Simulation summary

* uncovered (110) face of tungsten, surface W atom (bonded to 10 W, and to Hf of the adsorbate; level with the adsorbate-free surface's top heavy atom) beside the adsorbed product of the step Hf(NMe2)4 → Hf(NMe2)3* + NMe2*, adsorbed at a surface density of 0.88 × 10¹⁴ per cm²: r2SCAN on r2SCAN+rVV10 geometries (remark: the product may have lower forms) Bader charge on W in the ground state -0.28 e, W Bader charge (core-hole state, incl. hole charge) -0.90 e